Simulation summary

crystal & space group & system & theory & remark & result & experiment \\
\hline
NaYSSe & No. 160 & shear strain of +4.5% between the [0001] and [1-100] directions & PBEsol & - & onset of the high-absorption region (α ≥ 10/μm) 2.793 eV; 589 nm reflectivity 23.26 %; refractive index n (λ = 589 nm) 2.863; Im(ñ) at 589 nm 0.000; refractive index n (λ = 193 nm) 2.281; Im(ñ) at 193 nm 1.982 & - \\
Hf3Se4Te2 & C2/m & at 2 GPa & rev-vdW-DF2 & - & computed energy band gap 0.00 eV & - \\
calcium hexafluorotitanate (CaTiF6) & No. 225 & biaxially strained by -1% in the (001) plane & r2SCAN & doubtful & electron effective mass 4.88 m_e & - \\
IrNi7 & No. 225 & - & PBEsol & - & DOS within ~0.2 eV of E_F 1.771 states/eV per atom; spin polarisation in the vicinity of the Fermi level -49.33 %; maximum spin magnetic moment on a single atom 0.834 μB & - \\
NbMn2Ga & Fm-3m & spins ferromagnetic & PBEsol & - & DOS within ~0.4 eV of E_F 0.771 states/eV per atom; spin polarisation in the vicinity of the Fermi level -74.03 %; maximum spin magnetic moment on a single atom 1.155 μB & - \\
MnAu2Ag6 & No. 2 & - & SevenNet-l3i5 (machine-learned potential) & - & bulk modulus B_0 102 GPa & - \\
Ti4MgSiC2 & P-6m2 & - & HSE06 & - & lowest Γ-point phonon frequency excluding acoustic modes (imaginary reported as negative) 92.62 cm⁻¹ & - \\
Pb3CdSe4 & No. 38 & under an applied pressure of 2 GPa & r2SCAN+rVV10 & - & maximum first-shell bond length around selenium 3.122 angstrom; ΔV/V -4.707 % & - \\
SrPb2SnTe3S & Pm & - & r2SCAN & - & electron effective mass 0.34 m_e & - \\
Sr7Bi3O2 & I4/mmm & - & TM & doubtful: it includes the strain energy of another functional's geometry & E_form -1.55 eV per atom & - \\
PtAu2AgIn2 & No. 160 & under an applied pressure of 1.5 GPa & HSE06 & - & average volume per atom 21.1 Å³ per atom & - \\
PtCo8 & No. 139 & - & r2SCAN & - & 589 nm reflectivity 64.85 %; refractive index n (λ = 589 nm) 2.494; Im(ñ) at 589 nm 4.022; refractive index n (λ = 193 nm) 1.271; Im(ñ) at 193 nm 1.786 & - \\
CdZn2SeTe2 & P3m1 & - & HSE06 & - & computed energy band gap 1.02 eV & - \\
Mn2FePt2CoAl2 & P-4m2 & - & PBEsol & - & average volume per atom 12.8 Å³ per atom & - \\
BaScSnF & P4/nmm & - & PBEsol & doubtful: two programs disagree under PBEsol & electron effective mass 2.43 m_e & - \\
AuCu2Ag & No. 119 & - & BEEF-vdW & - & average volume per atom 15.6 Å³ per atom & - \\
indium selenide chloride (InSeCl) & No. 156 & - & HSE06+D3 & - & average volume per atom 27.2 Å³ per atom & - \\
ordered PbS0.25Se0.25Te0.5 & No. 44 & - & r2SCAN & - & harmonic mean of the directional hole effective masses 0.247 m_e; relative energy vs. P4/mmm ordering -16.58 meV/atom & - \\
Ag12CuIn3 & P4/mmm & -2.4% uniaxial strain along [110] & PBEsol & doubtful & E(ε) − E(0) 3.882 meV/atom & - \\
α-tungsten monoboride & No. 141 & uniaxial strain ∥ [100]: +4.5% & r2SCAN & - & 589 nm reflectivity 61.85 %; refractive index n (λ = 589 nm) 3.317; Im(ñ) at 589 nm 4.018; refractive index n (λ = 193 nm) 2.370; Im(ñ) at 193 nm 2.503 & - \\
V5RuGe2 & No. 115 & - & HSE06 & - & DOS within ~0.2 eV of E_F 0.384 states/eV per atom & - \\
tungsten disulfide (WS2) & No. 166 & - & rVV10 & - & E_form -0.62 eV per atom & WS2 (C7, P63/mmc): formation enthalpy -259.4 kJ/mol (298.15 K) \\
L12 Ag3In & - & - & vdW-DF3-opt2 & - & DOS within ~0.2 eV of E_F 0.306 states/eV per atom; ⟨v_F⟩ 12.02 10⁵ m/s & - \\
Pb2CdS2Se & No. 12 & - & r2SCAN+SOC & doubtful & electron effective mass 0.22 m_e & - \\
CuSnBi & No. 166 & - & r2SCAN+D3(BJ) & - & crystallographic density D_x 9.068 g cm⁻³; average distance from each atom to its closest neighbor 2.731 angstrom; lattice parameter along the a axis 4.408 angstrom; unit-cell edge length c 25.54 angstrom; average distance from the Cu site to its 7 nearest neighbors 2.764 angstrom & - \\
ordered Sr0.5Ca0.5Sb2O4 & No. 8 & - & mBJ & - & median optical transition energy 7.645 eV & - \\
Y4SnTe4 & No. 12 & biaxially strained by -1.5% in the (100) plane & MACE-MPA-0 (machine-learned potential) & - & average volume per atom 32.5 Å³ per atom & - \\
β-aluminum titanate & No. 63 & - & MACE-MPA-0 (machine-learned potential) & - & bulk modulus B_0 177 GPa & - \\
NbSn4S6Se4 & No. 156 & - & rMS-RPBEl & - & DOS within ~0.4 eV of E_F 0.168 states/eV per atom & - \\
Ta2TiNb12 & No. 87 & - & HSEsol & - & DOS within ~0.4 eV of E_F 1.185 states/eV per atom & - \\
CaYLi2In2 & No. 164 & - & PBEsol & - & DOS within ~0.2 eV of E_F 0.671 states/eV per atom & - \\
LaPdCuLi & No. 160 & - & WC & doubtful: it includes the strain energy of another functional's geometry & E_form -0.34 eV per atom & - \\